{"compound": "otherwise H-covered Si(001)-2×1", "system": "loss peak (mostly the Ge-H stretch of GeH bonded to three Si) in the infrared difference spectrum (after less before, reacting groups only, field normal to the surface, 20 cm-1 line width) of the step I* + H* → HI(g) (at facing atoms of two dimer rows (Si-I and Ge-H)), 2.4 nm² cell", "method": "r2SCAN+rVV10", "remark": "not checked against measurements; this method's intensities are noisy on Si and Ge, and weak ones by twofold or more; the product may have lower forms", "IR int. loss (normalized per cell, height-matched single line) [km/mol]": 20}
{"compound": "P-4m2 phase of Si3Ge with antimony substituted for 2.08% of its germanium atoms (2.5×10²⁰ dopants per cm³)", "system": "chemically ordered alloy, periodic neutral impurities, r2SCAN lattice of the undoped host, spin-orbit coupling neglected", "method": "TASK on r2SCAN geometries", "remark": "not checked against measurements; the sampled k-points may miss some valleys", "height of the Fermi level above the conduction band bottom in the undoped crystal with the same free-electron density and a uniform neutralising background [eV]": 0.299}
{"compound": "amorphous phase of In-Ga-Zn-O with 4:2:3 cation stoichiometry", "system": "O atom (bonded to 2 In, 1 Ga and 1 Zn; 2.26 Å from the defect) at an O vacancy holding one H (charge +1; as H on metal; the missing O was bonded to 2 In and 2 Ga; nearest metals Ga at 1.8 Å, Ga at 2.1 Å, In at 2.5 Å, In at 2.5 Å and Zn at 3.2 Å)", "method": "DFT (r2SCAN)", "remark": "such values missed their lab check; a learned potential made the glass", "¹⁷O QCC (C_Q) [MHz]": 2.81, "electric field gradient asymmetry parameter": 0.71}
{"compound": "amorphous In-Ga-Zn oxide (In:Ga:Zn = 1:3:6)", "system": "O atom (bonded to 1 In, 1 Ga and 2 Zn; 3.62 Å from the defect) at an O vacancy holding one H (charge -1; as H on metal; the missing O was bonded to 2 Ga and 1 Zn; nearest metals Ga at 1.8 Å, Zn at 2.0 Å, Ga at 2.4 Å, Zn at 2.5 Å and Zn at 3.1 Å)", "method": "HSE06 on r2SCAN geometries", "remark": "such values missed their lab check; a learned potential made the glass; it may ionize in a larger cell; metals trap two of the electrons, and in HSE06 such forms are almost never as stable as charge +1", "¹⁷O QCC (C_Q) [MHz]": -2.90}
{"compound": "tetragonal (P42/nmc) HfO2 with Mg on 3.12% of the cation sites and compensating vacancies on 1.56% of the O sites", "system": "clamped to the polar phase's (111) plane at -2% biaxial strain, in its own lowest orientation, one quasi-random Hf31MgO63 cell", "method": "DFT (LDA)", "remark": "the same calculation in r2SCAN+rVV10 missed its lab check; the tetragonal cell is distorted, and is tetragonal only on average; linear only in small fields", "tr(ε^S)/3 (static, relative)": 28.7, "zero-frequency out-of-plane permittivity, strain-clamped, with the fourfold axis roughly 55° from the film normal": 29.8, "minimum principal static dielectric constant (clamped, constant strain)": 20.5, "middle principal static relative permittivity at fixed strain": 32.0, "highest principal static k value at fixed strain": 33.6}
{"compound": "uncovered Mo(110) surface", "system": "etch step HBr(g) → Br (on 3 Mo) + H (on 3 Mo) (HBr breaking its H-Br bond), 1.12 nm² supercell", "method": "r2SCAN+rVV10", "remark": "not checked against measurements", "ΔE_rxn (separated reactants → product) [eV]": -2.90}
{"compound": "one Rh atom on free-standing nanoporous graphene with a F-terminated one-ring pore (6 C atoms removed, 6 rim atoms each bonded to one F)", "system": "at its adsorption site", "method": "r2SCAN+rVV10", "remark": "this method missed its lab check", "normal distance to the central plane of the 2D layer [Å]": 1.88}
{"compound": "amorphous InGaZnO4 of low density (4.75 g/cm³)", "system": "O atom (bonded to 2 Ga and 1 Zn; 3.48 Å from the defect) at interstitial H (charge +1; as a hydroxyl; nearest metals Ga at 2.4 Å, Zn at 2.5 Å, Zn at 2.7 Å, Zn at 2.7 Å and Zn at 3.2 Å)", "method": "LAK on r2SCAN geometries", "remark": "such values missed their lab check; a learned potential made the glass", "¹⁷O QCC (C_Q) [MHz]": 4.46}
{"compound": "amorphous HfO2 with 6.7 OH per nm²", "system": "MoO2Cl2 adsorbed on a full inhibitor layer of butanethiol (bound by BuSH + OH* → C4H9S* + H2O; 3.3 per nm²), less one molecule per cell,, 1.19 nm² cell, gas at 10 Pa", "method": "transition-state theory on r2SCAN+rVV10", "remark": "not checked against measurements; one patch of a glass that a learned potential made; with estimated vibrations", "log10 θeq of the intact molecule at 400 °C, neglecting reactions": -5.2}
{"compound": "isolated neutral Cl–V diatomic system", "system": "lowest-energy electronic solution found, vs. two non-interacting atoms", "method": "scalar-relativistic LDA", "remark": "not checked against measurements", "interaction energy ΔE_int at 1.8 Å [eV]": -3.600, "interaction energy ΔE_int at 2 Å [eV]": -4.888}
{"compound": "gas-phase DEA reaction FeF2 + e⁻ → FeF + F⁻", "method": "B2GP-PLYP-D3(BJ)//ωB97X-D3(BJ)", "remark": "not checked against measurements; a ground state's spin is unsure", "thermodynamic energy threshold E_thr at 0 K [eV]": 2.33}
{"compound": "bare C54-TiSi2(001)", "system": "O atom (bonded to Si and Ti of the surface; one of 2 alike) of reacted O3 (split into 3 × O (on Si and Ti)), coverage 0.64 per nm²", "method": "r2SCAN on r2SCAN+rVV10 geometries", "remark": "the thin slab distorts; the surface is metastable, as it has a lower form; other products may be lower", "Bader atomic charge q(O) in the electronic ground state [e]": -1.44, "net Bader charge of the core-ionized oxygen atom, core-hole charge included [e]": -0.88, "change in adsorbate Bader electron population from the ground state to the core-hole state (overestimates electron transfer)": 0.48, "max–min spread in initial-state O 1s chemical shifts among like atoms [eV]": 0.07}
{"compound": "F/TiN(100) at a coverage of 16.8 atoms/nm² on the initially bare surface", "system": "recoil ejection of F from the surface, outward normal impulse on an outermost fluorine atom bound to 1 surface titanium atom, 0.71 nm² simulation cell at 0 K", "method": "PBEsol on r2SCAN geometries", "remark": "not checked against measurements", "unrelaxed removal energy of neutral F (all atoms fixed) [eV]": 5.72}
{"compound": "gas-phase reaction Si(OCH3)3(CH2CH2CH3) + C6H5OH → Si(OCH3)2(OC6H5)(CH2CH2CH3) + CH3OH", "system": "second reactant: a molecular model of a phenolic hydroxyl; surface modeled: an oxidised carbon mask, or a resist", "method": "ωB97M-V//ωB97X-D3(BJ)", "remark": "not checked against measurements", "activation enthalpy at 298 K relative to the separated reactants on the singlet surface [kJ/mol]": 83.2}
{"compound": "the gas-phase reaction vtms → Si(CH3)3 + CH2CH", "system": "vtms: vinyltrimethylsilane, SiC5H12", "method": "a collision-limit estimate on CCSD(T)//PBE0-D3(BJ) with Lindemann falloff", "remark": "not checked against measurements", "log10 of an upper bound on the rate constant in s⁻¹ at 300 °C, in 100 Pa of N2": -18.9}
{"compound": "the second transition state in the aqueous cleavage of the Si-N bond of Si(NHSiH3)2(NH2)-NH2 (a cluster model of silicon nitride) by water", "system": "3 further explicit waters, in pure water, associative path; at this point: Si-N breaks", "method": "B3LYP-D4/C-PCM", "interatomic distance r(Si-N) for the bond to the departing group [Å]": 2.619, "magnitude of the imaginary wavenumber [1/cm]": 105}
{"compound": "one H2O molecule on free-standing monolayer 1H-WS2 with two S vacancies, one in each face and as close as they can be", "method": "rev-vdW-DF2 on r2SCAN+rVV10 geometries", "remark": "r2SCAN+rVV10 missed its lab check on the few such cases measured; the molecule can also react with the sheet", "E_ads (physisorption, negative = bound) [eV]": -0.204}
{"compound": "bare Cu(111)", "system": "ordered monolayer of the phosphonic acid C6H2F5O3P (R-PO(OH)2 → RPO3H* + ½ H2, R = pentafluorophenyl), 3.64 molecules per nm², 2 per cell", "method": "r2SCAN+rVV10 on rev-vdW-DF2 geometries", "remark": "not checked against measurements", "ΔE_rxn per molecule (vs uncoated surface + gas, negative if favourable) [eV]": -2.05, "Φ_bare [eV]": 4.93}
{"compound": "clean Si(001)-(2×1)", "system": "reaction Sn (second layer) + Si (top layer) → Sn (top layer) + Si (second layer) (direct exchange between the top two layers; the two bonded atoms swap places directly, with no adatom or vacancy to help), 2.36 nm² supercell", "method": "transition-state theory on RPBE//r2SCAN+rVV10", "remark": "not checked against measurements; a bare dimer is flat rather than buckled in some state; its electronic state is in doubt", "log10 of the rate constant in s⁻¹ at 400 °C": 6.9, "log10 of the rate constant in s⁻¹ at 600 °C": 8.4, "log10 of the rate constant in s⁻¹ at 800 °C": 9.3, "log10 of the rate constant in s⁻¹ at 1000 °C": 10.0}
{"compound": "an isolated pair of neutral S and Ru atoms", "system": "lowest electronic state found, the interaction energy over the bare nuclei's repulsion", "method": "scalar-relativistic r2SCAN", "remark": "not checked against measurements", "screening function χ at an internuclear separation of 1.2 Å": 0.00434, "screening function χ at an internuclear separation of 1.3 Å": 0.00272, "screening function χ at an internuclear separation of 1.4 Å": 0.00157, "screening function χ at an internuclear separation of 1.5 Å": 0.000771, "screening function χ at an internuclear separation of 1.6 Å": 0.000205, "screening function χ at an internuclear separation of 1.8 Å": -0.000539}
{"compound": "gas-phase reaction TiCl(NH2)3 → Ti(NH2)3 + Cl", "method": "a collision-limit estimate on r2SCAN-D4//PBE0-D3(BJ)", "remark": "not checked against measurements", "log10(k∞,max/s⁻¹) at 200 °C": -33.6, "log10(k∞,max/s⁻¹) at 300 °C": -24.7, "log10(k∞,max/s⁻¹) at 400 °C": -18.5}
{"compound": "Al", "space_group": "Fm-3m", "system": "cleavage through a sheet of S on Al sites in the (111) plane, 3.63 S per nm² or 1 per 4 primitive cells of the plane, neutral cell, cut between atomic planes 2.30 Å apart", "method": "DFT (r2SCAN)", "remark": "not checked against measurements", "rigid ΔW_sep per S atom (doped minus pure crystal) [eV]": -1.08, "ideal cleavage strength (rigid separation) [GPa]": 8.49, "relative change in peak traction with respect to the pure crystal [%]": -37.6}
{"compound": "bare alpha-Al2O3 (0001)", "system": "surface Al atom (bonded to 3 O, and to Cl of the adsorbate; 0.5 Å above the adsorbate-free surface's top heavy atom) beside reacted SiH3Cl (split into SiH3 (on O) and Cl (on Al)), areal coverage of 0.73 per square nanometer", "method": "HSE06 ΔSCF on r2SCAN+rVV10 geometries", "remark": "its lab check passed, but had no case like this; its calibration, in a metal, may not carry over; other products may be lower", "aluminum 2p3/2 ionisation energy referred to the adsorbate-free surface's vacuum level after calibration against a single measured line [eV]": 77.75}
{"compound": "dissociation of BHN(C(CH3)(NCH3))(CH3)* into Me-amd* and BH* on Ru(10-15)", "system": "Me-amd: N,N'-dimethylacetamidinate", "method": "optB88-vdW//rev-vdW-DF2", "remark": "the same calculation in rev-vdW-DF2 missed its lab check; a bond is so stretched that an adsorbate may be little more than its pieces; the barrier may be far too high, as the path may not begin at the reactant's lowest pose", "intrinsic activation energy of the surface step, from the adsorbed reactant [eV]": 0.61}
{"compound": "a rearranged form of bare β-Ga2O3(010), after adsorbing 7.3 HBr per nm²", "system": "1.37 nm² cell", "method": "r2SCAN+rVV10", "remark": "a rebuilt layer, which a real surface needn't reach", "initial mean Bader charge on lifted surface Ga with 3 bonds to added Br [e]": 1.88, "mean Bader charge of lifted surface Ga bonded to 3 Br from the added atoms, after modification [e]": 1.52}
{"compound": "amorphous Ga-Zn-O with Ga:Zn = 1:2", "system": "O atom (bonded to 1 Ga and 3 Zn; 2.71 Å from the defect) at interstitial H (charge +1; as a hydroxyl; nearest metals Zn at 2.3 Å, Zn at 2.4 Å, Ga at 2.5 Å, Zn at 2.5 Å and Zn at 2.6 Å)", "method": "DFT (r2SCAN)", "remark": "such values missed their lab check; a learned potential made the glass", "¹⁷O QCC (C_Q) [MHz]": 2.23, "electric field gradient asymmetry parameter": 0.80}
{"compound": "CuAl2 (copper dialuminide)", "space_group": "I4/mcm, #140", "system": "(310) surface, outer planes as cut: Al/Al/Cu2/Al at depths of 0.0/0.1/0.4/0.6 Å, axes: 6.0 × 6.0 × 4.9 Å", "method": "RPBE//rev-vdW-DF2", "remark": "not checked against measurements", "workfunction [eV]": 4.32}
{"compound": "wurtzite AlN with Be on 16.7% of the cation sites and Hf on 16.7% of the cation sites", "system": "stress-free, one quasi-random Al32Be8Hf8N48 cell, single domain", "method": "DFT-PBEsol", "remark": "not checked against measurements", "stiffness matrix element C11 [GPa]": 301, "stiffness matrix element C12 [GPa]": 140, "stiffness matrix element C13 [GPa]": 129, "stiffness matrix element C33 [GPa]": 247, "stiffness matrix element C44 [GPa]": 101}
{"compound": "the gas-phase reaction WCl3(OiPr)3 → WCl3(OiPr)2 + OiPr", "method": "a collision-limit estimate on PBE0-D3(BJ)", "remark": "not checked against measurements", "log10(k∞,max/s⁻¹) at 200 °C": -11.0, "log10(k∞,max/s⁻¹) at 300 °C": -5.5, "log10(k∞,max/s⁻¹) at 400 °C": -1.6}
{"compound": "SiMe4 adsorbed on Ge(100)-(2×1), with one Cl on each dimer atom", "system": "molecularly adsorbed at 0.78 per nm²", "method": "HSE06-D3//r2SCAN+rVV10", "remark": "not checked against measurements", "adsorption energy (negative if bound) [eV]": -0.32}
{"compound": "CaTiO3 perovskite", "system": "(111) film clamped to the lattice of SrRuO3, space group Pc", "method": "r2SCAN+rVV10", "remark": "not checked against measurements", "proportion of the valence band edge derived from oxygen states": 0.95, "fractional contribution of titanium to the conduction band edge": 0.92, "fractional contribution of oxygen to the conduction band edge": 0.06}
{"compound": "SiC", "space_group": "P63mc", "system": "P on Si's site at the Si core of the basal 90° Shockley partial, 4H polytype, Burgers vector 1/3⟨1-100⟩, line along ⟨11-20⟩, glide plane (0001), core structure: glide set, with the double-period reconstruction, one defect per 12.3 Å of line", "method": "dielectric-dependent r2SCAN hybrid on r2SCAN geometries", "remark": "the same calculation in r2SCAN missed its lab check in Si", "Eb to the dislocation (q = +1, Eb > 0 attractive) [eV]": 0.76}